Crystal  Space group  experimental value  Theory  Remark  net spin moment [μB/atom]
Ba5NbN4F2  Amm2  -  r2SCAN  -  0.00
MnTi  Fd-3m  -  r2SCAN  -  1.12
Yb4Rh7As6  Im-3m  -  r2SCAN  -  0.10
Ba<sub>4</sub>Cl<sub>3</sub>Rh  P2/c  -  r²SCAN+rVV10  -  0.00
CsPbTa6Cl18  P-31c  -  r2SCAN  -  0.00
La<sub>3</sub>O<sub>12</sub>SrTi<sub>4</sub>  P1  -  r²SCAN+U  -  0.00
Ca<sub>4</sub>GeP  P4/mmm  -  r2SCAN  -  0.00
Ca3Al  Pnma  -  r2SCAN  -  0.00
CrF<sub>8</sub>Na<sub>2</sub>  C2/m  -  r2SCAN  -  0.00
InSeY<sub>3</sub>  Pnma  -  r²SCAN+rVV10  -  0.00
K<sub>2</sub>MgPaS<sub>4</sub>  P2/m  -  r²SCAN+rVV10  -  0.12
C15 Rh<sub>2</sub>Sm  -  saturation moment per atom 0.177 μB (cubic Laves)  B3LYP  4f moments left out  0.00
Ba3SrMg2  P4/mmm  -  r2SCAN  -  0.00
KMgPaTe<sub>3</sub>  P2<sub>1</sub>/m  -  r²SCAN+rVV10  -  0.00
BaSr<sub>2</sub>Zn  P4mm  -  r2SCAN  -  0.01
CuF<sub>8</sub>Fr<sub>2</sub>  I4/mmm  -  r2SCAN  -  0.00
Sr4ZnAl  P4/mmm  -  r2SCAN  -  0.00
Cu<sub>2</sub>Mn<sub>3</sub>O<sub>8</sub>  C2/m  -  r²SCAN+U  -  0.54
Cl<sub>3</sub>Zr  P6<sub>3</sub>/mcm  -  BLYP  it relaxed far from the starting structure  0.00
Cu2MnTi3(PO4)6  P1  -  r²SCAN+U  -  0.08
Cl<sub>5</sub>Rb<sub>6</sub>  C2/m  -  r²SCAN+rVV10  -  0.00
BaSr<sub>3</sub>  Immm  -  r2SCAN  -  0.00
Ba5Sn2Bi  I4/mcm  -  r2SCAN  -  0.00
Sr4Zn3  R-3m  -  r2SCAN  -  0.00
BaSc3(BO3)4  R32  -  r2SCAN  -  0.00
Cu<sub>2</sub>H<sub>2</sub>NaO<sub>10</sub>Se<sub>2</sub>  C2/m  -  r2SCAN  -  0.06
Ca4BiSe2  Cmcm  -  r²SCAN+rVV10  -  0.00
BaSr3Ca8  Cm  -  r2SCAN  -  0.00
Ag<sub>2</sub>CoF<sub>7</sub>Ni  Imma  -  r²SCAN+U  -  0.18
CoFeHf<sub>2</sub>In<sub>2</sub>Ir<sub>2</sub>  P-4m2  -  r2SCAN  -  0.10
AtO<sub>12</sub>Sc<sub>6</sub>  R-3  -  r2SCAN  -  0.00
BaSr<sub>3</sub>Zn<sub>2</sub>  P4mm  -  r2SCAN  -  0.02